At the DFT-PBEsol level, Ag6Cu6Sn3Sb [Pmm2] (-4.5% biaxial strain in the (001) plane, other dimensions held) shows a mean biaxial stress (tension positive) of -14.44 GPa.
At the DFT-PBE level, smithsonite (ZnCO3) [R-3c] (-2% biaxial strain in the (10-10) plane) (remark: doubtful) shows a mean biaxial stress (tension positive) of -3.903 GPa.